compound & space group & theory & result & experiment \\
\hline
Ta3O7F & Cmmm & r²SCAN & theoretical least direct gap 3.44 eV & - \\
Cu2ZnSiS4 & Pc & HSE & theoretical least direct gap 3.05 eV; density 3.94 g/cm³; energy above competing phases -27 meV/atom & Cu2ZnSiS4 (orthorhombic, Pmn21): density = 3.94 g/cm³; Cu2ZnSiS4 (wurtz-stannite, Pmn21): smallest direct gap = 3.39 eV (single crystal, E perpendicular to c, extrapolated to 0 K, piezoreflectance) \\
olivine-type LiScSiO$_{4}$ & - & HSE & theoretical least direct gap 6.65 eV & - \\
Cd2 Mg1 Te3 & #9 & HSE & theoretical least direct gap 2.08 eV; theoretical band gap with spin-orbit coupling 1.79 eV & - \\
β-zinc tetraborate & - & HSE & theoretical least direct gap 7.94 eV & - \\
2H-lead diiodide & - & HSE & theoretical least direct gap 2.93 eV; theoretical band gap with spin-orbit coupling 2.04 eV & band gap = 2.32 eV (hexagonal, 298 K), band gap = 2.3 eV (hexagonal, 300 K, direct) \\
Al22 Mg7 O40 & #8 & HSE & theoretical least direct gap 4.71 eV & - \\
Sb2TeSe2 & C2/m & rev-vdW-DF2 & theoretical least direct gap 0.28 eV & - \\